Simulation summary

Task: estimate the r²SCAN result for Co<sub>8</sub>Pt<sub>3</sub> [C2/m, monoclinic].
Answer: V/N 12.2 Å3/atom

Task: estimate the r²SCAN result for NdMo<sub>6</sub>As<sub>2</sub>Te<sub>6</sub> [R-3, rhombohedral].
Answer: V/N 24.0 Å3/atom

Task: estimate the r²SCAN result for Pd<sub>6</sub>InBi<sub>11</sub> [Cm, monoclinic].
Answer: V/N 25.3 Å3/atom

Task: estimate the r²SCAN result for TlV<sub>3</sub>O<sub>6</sub> [P2<sub>1</sub>/m, monoclinic].
Answer: V/N 14.9 Å3/atom